Y$_{2}$Ir$_{2}$Zn (Immm, orthorhombic) by r2SCAN -> first-neighbor distance r(Ir–Zn) 2.59 Å, first-neighbor distance r(Y–Ir) 2.92 Å
Rb$_{3}$K(SeO$_{3}$)$_{2}$ (P$\bar{3}$m1, trigonal) by r2SCAN -> m$_{e}$* (∥ ab) 1.6 m_0, effective mass of electrons along the crystallographic c axis 2.2 m_0
ScPd$_{4}$Cu (C2/m, monoclinic) by r2SCAN -> mean interband ε″ (800–2500 nm) 29
Hf$_{2}$NiAu$_{3}$ (P4mm, tetragonal) by r2SCAN -> electric field gradient V$_{zz}$ at Ni -1.07 ×10²¹ V/m², asymmetry parameter η of the Ni EFG tensor 0.00, magnitude of the Ni quadrupole coupling constant 4.20 MHz, highest pure quadrupole resonance frequency of nickel 2.10 MHz
TlPu$_{2}$F$_{8}$ (C2/m, monoclinic) by r2SCAN+U -> magnetic moment on the plutonium atom 4.03 μ_B
V$_{8}$Rh (I4/mmm, tetragonal) by r2SCAN -> hydrostatic bulk modulus 205 GPa
Bi2Ge3S6 (R3m) by HSE06 -> calculated band gap with SOC 0.00 eV
SrCa7Mn6Ti2O20 (P1) by r2SCAN+U -> average Sr Bader charge 1.59 e, average Ca Bader charge 1.59 e, average Mn Bader charge 1.65 e, average Ti Bader charge 2.22 e, average O Bader charge -1.35 e
Ba$_{2}$VO$_{4}$ (P2$_{1}$/c, monoclinic) by r2SCAN+U -> effective mass of holes in the b direction 13 m_0, hole effective mass along the a axis 13 m_0
CsBiO$_{3}$ (R$\bar{3}$, rhombohedral) by r2SCAN with spin–orbit coupling -> spin-orbit-induced spin splitting in the valence band 0.00 meV, valence-band spin-splitting coefficient α 0.00 eV Å, energy separation of the spin-split conduction bands 0.00 meV, SOC-induced spin-splitting parameter α (conduction band) 0.00 eV Å
Sr$_{3}$Al$_{2}$P$_{4}$ (Pnnm, orthorhombic) by r2SCAN+rVV10 -> calculated minimum direct energy gap 1.10 eV
CoMn$_{2}$TiO$_{6}$ (R3, rhombohedral) by HSE06 -> maximum absolute local magnetic moment on Mn (atomic-sphere integration) 4.10 μ_B, maximum absolute local magnetic moment on Co (atomic-sphere integration) 2.58 μ_B
Mg$_{2}$Pd$_{3}$Cu (P4/mmm, tetragonal) by r2SCAN -> R at λ = 450 nm 57 %, R at λ = 550 nm 61 %, R at λ = 633 nm 65 %, R at λ = 650 nm 66 %
CuInCr$_{4}$S$_{8}$ (F$\bar{4}$3m, cubic) by r2SCAN -> m$_{e}$* 0.92 m_0
Mg$_{2}$TiPd$_{3}$ (P4/mmm, tetragonal) by r2SCAN -> Ti 3d contribution to N(E$_{F}$) in states per eV per Ti atom 1.81, Pd 4d contribution to N(E$_{F}$) in states per eV per Pd atom 0.29
Ni$_{3}$In (Pm$\bar{3}$m, cubic) by r2SCAN -> B$_{0}$ 173 GPa
TlCdZrF$_{7}$ (Cmcm, orthorhombic) by r2SCAN shifted to the HSE06 gap -> direct absorption onset at α = 1 μm⁻¹ 6.42 eV, calculated offset of the absorption onset above the band gap 0.02 eV, direct absorption onset at α = 10 μm⁻¹ 6.64 eV, direct contribution to the absorption coefficient at 589 nm 0.00 per μm, ideal solar cell efficiency for a 0.5 μm thick absorber with direct absorption only 0.0 %
In2Ti3S6 (P-1) by r2SCAN -> enthalpy of formation -1.3 eV/atom
Sr$_{2}$Rh$_{3}$Sb$_{2}$ (C2/m, monoclinic) by r2SCAN -> average Sr Bader charge 1.36 e, average Rh Bader charge -0.76 e, average Sb Bader charge -0.23 e
CuAg$_{2}$Ga$_{8}$ (Immm, orthorhombic) by r2SCAN -> B$_{0}$ 66 GPa
RbNiI$_{3}$ (P6$_{3}$/mmc, hexagonal) by r2SCAN+U+rVV10 -> abs(m$_{spin}$) on Ni (SOC) 1.52 μ_B
Y$_{3}$Ag$_{2}$Ga$_{3}$ (Cmcm, orthorhombic) by r2SCAN -> R at λ = 450 nm 38 %, R at λ = 550 nm 47 %, R at λ = 633 nm 52 %, R at λ = 650 nm 53 %
TmNiGe (Pnma, orthorhombic) by r2SCAN -> modulus of elasticity in shear 68.2 GPa, tensile modulus 172 GPa, Poisson's ratio 0.26, D$_{calc}$ 9.85 g/cc, hydrostatic bulk modulus 121 GPa, universal elastic anisotropy index 0.19
BSCCO-2212 (Sr$_{2}$CaBi$_{2}$Cu$_{2}$O$_{8}$) (Ccc2, orthorhombic) by r2SCAN+rVV10 -> calculated electronic band gap 0.0 eV